First-principles data

Q: What does vdW-DF2 give for 4H-ZnS (+3.6% shear strain between [0001] and [1-100])?
A: The CBM effective mass is 0.14 mₑ.
In experiments on unstrained ZnS (phase not stated), the electron mass is 0.28 m_e (at Γ).